formula; case; functional; remark; result
the gas-phase reaction WCl5(OSiMe3) → WCl5 + OSiMe3; -; PBE0-D3(BJ); "not checked against measurements; spin-orbit coupling is treated only roughly"; "enthalpy of bond dissociation at 298 K 330.0 kJ mol⁻¹; ΔrS(298 K, 1 bar) 188 J/(mol K)"
AlEt3 adsorbed on α-quartz SiO2(0001) with 9.7 geminal silanols per nm²; coverage 0.70 per nm², intact; HSE06-D3//r²SCAN+rVV10; "the same calculation in r2SCAN+rVV10 missed its lab check; counts from the monomer, though the vapour can be largely dimers"; adsorption energy, negative when adsorption is favourable -1.14 eV
Ru(0001), with a quarter layer of O in hcp hollows (2×2); C atom (bonded to H and 2 C, and to Ru of the surface) of intact adsorbed Pt(MeCp)Me3, coverage 0.99 per nm²; r²SCAN ΔSCF on r²SCAN+rVV10 geometries; "not checked against measurements; partly dissociated, with a bond stretched by over 18%"; "core-level C 1s binding-energy shift (relative to C bonded to H, 2 C and Pt in gaseous Pt(MeCp)Me3, 1.41, 1.43 and 2.33 Å from its heavy neighbours, after adding the adsorbate-free surface's work function) -1.66 eV; initial-state part of the C 1s shift (relative to C bonded to H, 2 C and Pt in gaseous Pt(MeCp)Me3, 1.41, 1.43 and 2.33 Å from its heavy neighbours, after adding the adsorbate-free surface's work function) 0.58 eV; final-state (screening) part of the C 1s shift (relative to C bonded to H, 2 C and Pt in gaseous Pt(MeCp)Me3, 1.41, 1.43 and 2.33 Å from its heavy neighbours, after adding the adsorbate-free surface's work function) -2.24 eV"
one H trapped in an O vacancy in amorphous InGaZnO4; charge +1, with H bonded to In at 1.92 Å, In at 1.98 Å, and 2.56 Å from the nearest O; r2SCAN; "a learned potential made the glass; this method's wavenumbers just missed their lab check"; "maximum harmonic vibrational wavenumber of H 1365 cm-1; Bader net charge on hydrogen -0.47 e"